Calculated properties

Formula, Symmetry, System, Functional, Remark, Result
MnYGeO5, P-1, -, r²SCAN+U, -, phonon cutoff frequency 846 1/cm; highest zone-center longitudinal optical phonon frequency 823 1/cm; phonon band centre 377 1/cm; Debye temperature ΘD based on the mean phonon frequency ⟨ω⟩ 724 K; largest phonon band gap 19 1/cm; zero-point energy 70.2 meV/atom
LiYbSb, Pnma, -, r²SCAN + spin-orbit coupling, "The undoped crystal's own electrons and holes change the coefficient by 10 μV/K or more up to 10²¹ per cm³ at 300 K, up to 10²¹ at 600 K and up to 10²¹ at 900 K, and the second set's often at heavier doping and lower temperature too. Those values, of which some even have their sign reversed, hang on the overlap, and on giving electrons and holes the same relaxation time. r2SCAN can close a real gap; The holes are so heavy that they may hop rather than move in bands, which the calculation assumes", thermoelectric power of the undoped crystal at room temperature with density-of-states scattering -106 uV/K; thermoelectric power of the undoped crystal at 600 K with density-of-states scattering -65 uV/K; thermoelectric power of the undoped crystal at 900 K with density-of-states scattering -44 uV/K
ZnNa2Ge, Cmcm, -, r²SCAN + spin-orbit coupling, "The undoped crystal's own electrons and holes change the coefficient by 10 μV/K or more up to 10²⁰ per cm³ at 300 K, up to 10²⁰ at 600 K and up to 10²⁰ at 900 K, and the second set's often at heavier doping and lower temperature too. Those values, of which some even have their sign reversed, hang on the overlap, and on giving electrons and holes the same relaxation time. r2SCAN can close a real gap. HSE06 gives these bands no gap", "Sc (undoped, 300 K) -71 uV/K; Sc (undoped, 600 K) -102 uV/K; Sc (undoped, 900 K) -114 uV/K"
Sn2Ca3O7, Cmcm, electrons in the conduction band, HSE06 + spin-orbit coupling, -, (S²σ/τ)_max at room temperature 2.7 ×10¹⁰ W/(m K² s); (S²σ/τ)_max at T = 600 K 7.4 ×10¹⁰ W/(m K² s); (S²σ/τ)_max at T = 900 K 13 ×10¹⁰ W/(m K² s)